First-principles data

Within r²SCAN, the (10-14) surface of Ba7Sr8LaO16 (space group R-3m) is found to have a surface energy of 0.5 J/m².
Within r²SCAN, the (111) surface of lutetium dodecaboride (LuB$_{12}$) (space group Fm$\bar{3}$m, no. 225) is found to have a surface energy of 3.1 J/m².
Within r²SCAN, the (0001) surface of Ti$_2$Ni$_3$Zn (space group P6$_3$/mmc, no. 194) is found to have a surface energy of 2.0 J/m².
Within r2SCAN+rVV10, the (11-2) surface of Sr2Ru3O10 (space group C2/m) is found to have a surface energy of 0.9 J/m².
The (10-10) surface of Os2B3 (space group P63/mmc) was studied in r²SCAN, where its surface energy equals 2.7 J/m².
Within r²SCAN, the (110) surface of Heusler Ni$_2$TiIn (spin-unpolarized) is found to have a surface energy of 1.6 J/m².
The (11$\bar{1}$) surface of Au$_2$C$_3$S$_3$ (space group C2/m, no. 12) was studied in r²SCAN, where its surface energy equals 0.2 J/m².
Within r²SCAN, the (110) surface of TlTiWO$_5$F (space group Ima2, no. 46) is found to have a surface energy of 0.7 J/m².